Simulation summary

r2SCAN+rVV10 predicts that Hf (0001) deposited on polar orthorhombic hafnia-type ZrO2 (110) (remark: this method failed its lab check) has a work of separation of 2.42 J/m², a work of adhesion (at most twice the metal's surface energy) of 2.42 J/m² and a contact angle of 83 degrees.
r2SCAN+rVV10 predicts that a δ-NbN (100)/CuAl2 (101) junction has a work of separation of 1.70 J/m², a shortest distance across of 1.92 Å and a contact potential of -1.46 eV.
r2SCAN+rVV10 gives TiN (001) deposited on N-terminated MoN (11−20) a work of separation of 1.54 J/m², a work of adhesion (at most twice the metal's surface energy) of 1.54 J/m² and a spacing of 2.24 Å.
r2SCAN+rVV10 gives Fm-3m Cu(100) on I41/amd BaCu2O2(001) (remark: this method failed a lab check: work of separation) a work of separation of 1.44 J/m².